Computed values

Formula & Symmetry & System & Method & Remark & Isotropic hyperfine coupling constant of ⁶⁷Zn [MHz] & Zn-67 anisotropic HFCC A_dip (A∥ = A_iso + 2A_dip) [MHz] \\
\hline
InGaZnO4 & P2/m & Zn on Ga's site, Ga and Zn ordered in rows, charge +1, spin 1, about Cs symmetry, nucleus: Zn with 5 O at 1.93 to 2.18 Å, part of the defect, 2.07 Å from the atom with the most spin & DD-PBE0 on HSE06 geometries & the isotropic part lacks core polarization & -13.0 & 0.47 \\
zinc monoxide & - & N_O–V_O, charge +2, spin 1/2, about Cs symmetry, nucleus: Zn with 1 N at 1.94 Å and 3 O at 1.98 Å, 1.94 Å from the atom with the most spin & r2SCAN on HSE06 geometries & the isotropic part lacks core polarization & -22.9 & -2.78 \\